With r2SCAN+rVV10, we obtain for the etch step (*O)3SiF + HF(g) + MeOH(g) → (*O)2SiF2 + *OH + CH3OH(g) (HF breaking the Si-O back bond, with MeOH as the proton's relay) on α-cristobalite SiO2(101) with 4.9 single silanols per nm² (1.63 nm² cell) (remark: not checked against measurements) a total adsorption energy of the two co-adsorbed reactants (negative for exothermic adsorption) of -1.50 eV, a relative energy of the separated products (separated reactants = 0) of 0.11 eV, an energy of reaction for the most favourable site examined, with reactants and products at infinite separation of -0.46 eV and a relative energy of the adsorbed product state (separated reactants = 0) of -0.54 eV. Calculations on the etch step (*Si)3SiCl + H2O(g) + H2O(g) → (*Si)3Si(OH) + HCl(g) + H2O(g) (H2O replacing Cl, with a second H2O as the proton's relay) on Si(111) covered by 1 ML Cl (one per top Si atom) (1.15 nm² cell) with HSE06-D3(BJ)//r2SCAN+rVV10 (remark: not checked against measurements) yield a total adsorption energy of both molecules before reaction, negative if bound of -0.44 eV, a ΔE_r from isolated reactants to desorbed products of 0.21 eV, a reaction energy with products still adsorbed, relative to the separated reactants of -0.44 eV and a desorption energy of the two gaseous products together of 0.65 eV.